Calculated properties

According to rigid-ion Morse (force field), ordered Ca0.5Sr0.5SnO3 [P4/mmm] (at 8 GPa) has an atomic volume of 12.6 Å³/atom.